Compound & System & Functional & Remark & Result \\
\hline
Si(111) capped by a monolayer of F, one on each topmost Si & etch step (*Si)SiF3 + Br(g) → *Si• + SiBrF3(g) (Br• breaking the last Si-Si back bond; once the site has reacted with 2 F2), 1.15 nm^2 surface supercell & transition-state theory on r2SCAN+rVV10 & this method missed its lab check on barriers; an adsorbed atom starts beneath the surface; semilocal DFT tends to lower or remove radicals' barriers; without the halogen atom's spin-orbit coupling & log10 r (r in s⁻¹ per free site) from the gas phase at 1 Torr, 25 °C 1.6; log10 r (r in s⁻¹ per free site) from the gas phase at 1 Torr, 250 °C 2.6; log10 r (r in s⁻¹ per free site) from the gas phase at 1 Torr, 600 °C 3.2 \\
amorphous SiO2 with 1.4 free OH per nm² & ligand transfer O* + POCl3 → O-POCl2* + Cl*, which hands Cl to a top Si atom (originally bonded to 4 O), 1.45 nm² cell & transition-state theory on ωB97M-V//r2SCAN+rVV10 & not checked against measurements; a lower path may exist; one patch of a glass that a learned potential made; the site is in a strained three-membered ring; the surface is metastable, as it has a lower form & log10 r (r in s⁻¹ per free site) from the gas phase at 1 Torr, 150 °C -18.8; log10 r (r in s⁻¹ per free site) from the gas phase at 1 Torr, 250 °C -15.2; log10 r (r in s⁻¹ per free site) from the gas phase at 1 Torr, 350 °C -12.7; log10 of the surface reaction rate constant in s⁻¹ at 150 °C, from the adsorbed state -16.6; log10 of the surface reaction rate constant in s⁻¹ at 250 °C, from the adsorbed state -11.2; log10 of the surface reaction rate constant in s⁻¹ at 350 °C, from the adsorbed state -7.5 \\